When a kink in a ledge lying along [010] on the (100) surface plane of TiN (titanium nitride) (space group Fm-3m, #225) (unreconstructed, from the vicinal (21 -1 5) surface with kinks 10.5 Å apart and terraces 8.8 Å wide, the sort of kink that has 0.5 fewer N atoms than the crystal and its terraces would have, mean over the N atoms with 4 neighbours within 2.53 Å) is calculated with DFT (PBEsol), the displacement Δz from the ideal bulk site along the outward normal of the vicinal surface is 0.04 Å and the average relative bond-length change Δd/d_bulk is -1.8 %.

We ran DFT (PBEsol) on the step running along the [001] direction on the (110) facet of Mo (molybdenum) (space group Im-3m, #229) (unreconstructed, one layer high, from the vicinal (310) surface with terraces 4.4 Å wide, for the Mo atom with 11 neighbours within 3.25 Å) and found that its displacement Δz from the ideal bulk site along the outward normal of the vicinal surface is 0.00 Å, its average relative bond-length change Δd/d_bulk is -1.0 % and its mean energy of the filled d states (EF set to zero) is -2.51 eV.

When the step running along the [1-10] direction on the (110) facet of NiAl (nickel monoaluminide) (space group Pm-3m, #221) (unreconstructed, one layer high, from the vicinal (5 5 -1) surface with terraces 14.3 Å wide, second lowest-energy edge termination in PBEsol at midway chemical potentials, whose least coordinated atom is Ni with 7 neighbours, with 0.5 fewer Al atoms per period than the crystal and its terraces would have, mean over the Al atoms with 10 neighbours within 2.98 Å) is calculated with DFT (PBEsol), the displacement Δz from the ideal bulk site along the outward normal of the vicinal surface is 0.08 Å and the average relative bond-length change Δd/d_bulk is 0.7 %.

We ran r2SCAN meta-GGA on the (310) facet of Cu (copper) (space group Fm-3m, #225) (15.8 Å slab, relaxed in the 1×1 cell, cut between atomic planes 0.56 Å apart, for the outermost Cu atom) and found that its outward displacement from the ideal bulk position is -0.14 Å, its in-plane displacement from the bulk position is 0.04 Å, its q_Bader is -0.01 e and its nearest-neighbor Cu-Cu distance is 2.407 Å.